Computed values

Compound, Space group, Functional, Result, experiment
Gd3InSi, Cmmm, r²SCAN, mass density 7.56 g/cm3; formation energy ΔE_cp relative to the most competing phases 36 meV atom⁻¹; E_coh 4.45 eV/atom; total DOS at the Fermi energy 0.66 per eV per atom, -
Hf2LuO6Rb, Pmc21, HSE06, calculated E_g 5.98 eV, -
Cl4CoSr, I41/a, r²SCAN+U+rVV10, formation energy per atom -1.94 eV/atom, -
I2PtY2, P-3m1, PBE, mass density 5.96 g/cm3; E_coh 4.59 eV/atom; total DOS at the Fermi energy 0.32 per eV per atom, -
Mg2NF, I41/amd, r²SCAN, net spin moment 0.00 μB per atom, -
Ni9O10, Pmmm, r²SCAN+U, formation energy per atom -1.08 eV/atom, -
Bi2S2Se2Sr, R-3m, HSE06+D3, calculated E_g 1.22 eV, -
cubic AlF6K2Li, Fm-3m, PBEsol, constant-volume pressure rise per kelvin at 300 K from DFT-PBEsol 5.45 MPa/K, -
Gd2Mg15, R-3m, PBE, mass density 2.74 g/cm3; formation energy ΔE_cp relative to the most competing phases 33 meV atom⁻¹; E_coh 1.77 eV/atom; total DOS at the Fermi energy 0.60 per eV per atom, -
β-cesium chloride, -, PBE, formation energy per atom -2.01 eV/atom, CsCl (Pm-3m): formation enthalpy -443.04 kJ/mol (298 K)
chalcopyrite zinc germanium phosphide, -, r²SCANh, calculated min. direct gap 2.08 eV; mass density 4.18 g/cm3; formation energy ΔE_cp relative to the most competing phases -43 meV atom⁻¹, "smallest direct gap 2.39 eV (300 K, reflectance spectra), density 4.17 g/cm³ (chalcopyrite)"
iron dioxide, R-3, r²SCAN+U, mass density 5.14 g/cm3; formation energy ΔE_cp relative to the most competing phases 290 meV atom⁻¹, -
AlScSe3, C2/m, r²SCAN, V/N 24.5 Å^3/atom, -
AlCl8Nb, Cmcm, r²SCAN+D4, V/N 27.5 Å^3/atom, -
sodium perrhenate, I41/amd, r²SCAN, mass density 4.92 g/cm3; E_coh 5.29 eV/atom, NaReO4 (I41/a): density 5.24 g/cm³
Hf3Co2In4, P-6, r²SCAN, V/N 18.7 Å^3/atom, -
In2Po2Te, Cc, r²SCAN+rVV10, B_0 24 GPa, -
CuDy3Se7Si, P63, r²SCANh, mass density 6.85 g/cm3; formation energy ΔE_cp relative to the most competing phases -10 meV atom⁻¹, "density 6.689 g/cm³ (hexagonal, calculated from X-ray cell)"
OsSiZr, Pnma, PBE, formation energy per atom -0.83 eV/atom, -
BaBr5La, P21/m, r²SCAN+rVV10, net spin moment 0.00 μB per atom, -
BaFePdAs2, I4/mmm, r²SCAN, formation energy ΔE_cp relative to the most competing phases -2 meV atom⁻¹; total DOS at the Fermi energy 0.31 per eV per atom, -
CoF4K, Cmcm, r²SCAN+U, mass density 3.26 g/cm3; formation energy ΔE_cp relative to the most competing phases 9 meV atom⁻¹, -
lithium cobalt vanadate, Imma, r²SCAN+U+rVV10, maximum local moment m_max 2.59 μB; magnetisation μ_0M 0.00 T; magnetic energy difference ΔE = E_other − E_FM (lowest-energy other order) -4 meV per magnetic atom, -
AcNaPd2, Fm-3m, r²SCAN, net spin moment 0.00 μB per atom, -